Crystal & Case & Theory & Remark & Result \\
\hline
P(CH3)3 adsorbate on Al/Cu-terminated θ-phase CuAl2(101) & - & rev-vdW-DF2 & this method missed its lab check & adsorption energy (negative if bound) -1.22 eV; formation energy (against CH4(g), PH3(g) and H2(g)) 0.13 eV \\
InMe3 adsorbed on fluorinated α-Al2O3(0001), with 5.1 terminal F and 5.1 bridging F per nm² & molecular adsorbate, areal density 0.73 nm⁻² & ωB97M-V//r2SCAN+rVV10 & not checked against measurements; partly dissociated, with a bond stretched by over 18%; at best metastable, as a reacted form is lower in r2SCAN+rVV10; a bond of the surface opens & adsorption energy (negative if bound) -1.36 eV \\
bare m-HfO2(001) with adsorbed AsH3 & molecular adsorbate, areal density 0.95 nm⁻² & RPBE-D3//r2SCAN+rVV10 & not checked against measurements; the surface is metastable, as it has a lower form & adsorption energy (negative if bound) -0.60 eV \\
(CH3)3CNH2 on Cl-precovered Rh(111) (6.0 Cl/nm²) & surface cell area 1.01 nm² & RPBE//rev-vdW-DF2 & the same calculation in rev-vdW-DF2 missed its lab check on clean surfaces & adsorption energy (negative if bound) 0.08 eV; change in adsorption energy from the clean surface (positive if weaker) 0.39 eV \\
Mo(CO)6 on Si-terminated tetragonal MoSi2(112) with 4.8 preadsorbed I atoms per nm² & surface cell area 1.65 nm² & r2SCAN+rVV10//rev-vdW-DF2 & the same calculation in rev-vdW-DF2 missed its lab check on clean surfaces & adsorption energy (negative if bound) -0.58 eV \\
Ti(NMe2)4 adsorbed on fluorinated β-Ga2O3(010), with 2.9 terminal F and 8.7 bridging F per nm² & molecular adsorbate, areal density 0.73 nm⁻² & r2SCAN+rVV10 & not checked against measurements; the surface is metastable, as it has a lower form & adsorption energy (negative if bound) -3.68 eV \\
Si2H6/Si-terminated CoSi2(111) with an Cl precoverage of 9.0 nm⁻² & surface cell area 1.12 nm² & RPBE//rev-vdW-DF2 & the same calculation in rev-vdW-DF2 missed its lab check on clean surfaces; the surface itself rearranges; may include a further rebuilding of the surface & adsorption energy (negative if bound) 0.15 eV; change in adsorption energy from the clean surface (positive if weaker) -0.04 eV \\
AlHF2 on Al-terminated NiAl(100) & - & rev-vdW-DF2 & this method missed its lab check & adsorption energy (negative if bound) -2.51 eV; formation energy (against Al(s), HF(g) and H2(g)) -4.71 eV \\